Compound	Space group	System	Method	Remark	Result
RhPtPd$_4$	C2/m	-	HSE12	-	DOS near E$_F$ (about ±0.4 eV) 1.029 states/eV per atom
Ba2NbIrO6	No. 225	Bi-for-Ba substitution (Bi_Ba), 1/8 substitution	DFT-LDA	doubtful	total spin moment m$_s$ of the cell 0.237 Bohr magnetons; maximum local spin moment 0.040 Bohr magnetons